Computed values

* double perovskite Ca3O6Te, (011) face: r2SCAN meta-GGA surface energy 1.3 J/m2
* Nb5Ta2Ti4 (P-1, no. 2), (11-2) face: r2SCAN meta-GGA surface energy 2.1 J/m2
* La2Pt3GaSi4 (P-4m2), (101) surface: r2SCAN meta-GGA surface energy 1.4 J/m2
* BeGa2N4Si (I-4, no. 82), (110) face: r2SCAN meta-GGA surface energy 3.4 J/m2